DFT results

## amorphous GeO2, one triplet O2 molecule, at one cell's bottleneck, in a ring of 8 Ge and 8 O atoms, centred 2.1 Å from the nearest atom of the undisturbed glass, closest contact O to O 2.54 Å
transition-state theory on r2SCAN+rVV10 results
remark: not checked against measurements; a learned potential made the glass; the search can miss sites where the gas takes an electron or reacts; uncertain by an order of magnitude or more; a real film may be far more permeable
log₁₀[P/(mol m⁻¹ s⁻¹ Pa⁻¹)] (that cell, dilute gas, 25 °C): -22.9
log₁₀[P/(mol m⁻¹ s⁻¹ Pa⁻¹)] (that cell, dilute gas, 200 °C): -20.1
log₁₀[P/(mol m⁻¹ s⁻¹ Pa⁻¹)] (that cell, dilute gas, 400 °C): -18.6

## glassy Sc2O3, one H2 molecule, at one cell's bottleneck, in a ring of 3 Sc and 3 O atoms, centred 1.8 Å from the nearest atom of the undisturbed glass, closest contact H to Sc 1.94 Å
transition-state theory on r2SCAN+rVV10 results
remark: not checked against measurements; a learned potential made the glass; for the intact gas, which may also react with the glass; uncertain by an order of magnitude or more; a real film may be far more permeable
log₁₀[P/(mol m⁻¹ s⁻¹ Pa⁻¹)] (that cell, dilute gas, 25 °C): -49.5
log₁₀[P/(mol m⁻¹ s⁻¹ Pa⁻¹)] (that cell, dilute gas, 200 °C): -36.3
log₁₀[P/(mol m⁻¹ s⁻¹ Pa⁻¹)] (that cell, dilute gas, 400 °C): -29.7

## glassy As2Se3, one N2 molecule, at one cell's bottleneck, centred 2.44 Å from the nearest atom of the undisturbed glass, closest contact N to Se 2.86 Å
transition-state theory on r2SCAN+rVV10 results
remark: not checked against measurements; a learned potential made the glass; the top is approximate, as no saddle converged; uncertain by an order of magnitude or more; a real film may be far more permeable
log₁₀[P/(mol m⁻¹ s⁻¹ Pa⁻¹)] (that cell, dilute gas, 25 °C): -26.6
log₁₀[P/(mol m⁻¹ s⁻¹ Pa⁻¹)] (that cell, dilute gas, 200 °C): -22.2
log₁₀[P/(mol m⁻¹ s⁻¹ Pa⁻¹)] (that cell, dilute gas, 400 °C): -20.0

## glassy La2Si2O7, one N2 molecule, at one cell's bottleneck, centred 1.74 Å from the nearest atom of the undisturbed glass, closest contact N to O 2.43 Å
transition-state theory on r2SCAN+rVV10 results
remark: not checked against measurements; a learned potential made the glass; bonds of the glass change; what the saddle joins is unconfirmed; a lower path may be missing; the top is approximate, as no saddle converged; uncertain by an order of magnitude or more; a real film may be far more permeable
log₁₀[P/(mol m⁻¹ s⁻¹ Pa⁻¹)] (that cell, dilute gas, 25 °C): -57.8
log₁₀[P/(mol m⁻¹ s⁻¹ Pa⁻¹)] (that cell, dilute gas, 200 °C): -42.3
log₁₀[P/(mol m⁻¹ s⁻¹ Pa⁻¹)] (that cell, dilute gas, 400 °C): -34.3
log₁₀[P/(mol m⁻¹ s⁻¹ Pa⁻¹)] (that cell, dilute gas, 900 °C): -26.2